DFT results

With DFT-PBEsol, we obtain for BeO in the wurtzite structure (relaxed lattice, no epitaxial constraint) (remark: not checked against measurements) a c-axis longitudinal acoustic velocity with piezoelectric stiffening of 12.55 km s⁻¹.
Calculations on wurtzite-type Al0.75Sc0.25N with indium substituted on 8.33% of the cation sites (stress-free, single Al32Sc12In4N48 special quasirandom structure, collective polarization reversal through the hexagonal-BN-like intermediate) with DFT (LDA) (remark: not checked against measurements) yield a switching barrier E_b of 113.0 meV per formula unit, an energy difference between the reversed and initial states at fixed dopant positions of 8.7 meV per formula unit and a c-axis spontaneous polarization, half the polarization change on switching of 117.7 μC/cm2.